DFT results

Compound & Space group & System & Functional & Remark & Luminescence band width at 0 K for capture of an electron by the defect with charge +4 [eV] \\
\hline
monoclinic hafnium oxide & P2$_{1}$/c & tantalum interstitial, N↑ − N↓ equivalent to 1 μB at q = +4 and 0 μB at q = +3 & hybrid DFT (HSE06) & the spin is unsure; an unsure charge correction; such values missed their lab check & 0.47 \\